Task: estimate the r2SCAN+rVV10 result for initially bare Rh(111), after adsorbing 12.1 Br per nm² (0.75 nm² cell) (remark: a rebuilt layer, which a real surface needn't reach; r2SCAN+rVV10's magnetism here may be an artefact).
Answer: mean Bader charge before the modification (lifted surface Rh bonded to 5 Br of the added atoms) -0.05 e and mean Bader charge after the modification (lifted surface Rh bonded to 5 Br of the added atoms) 0.68 e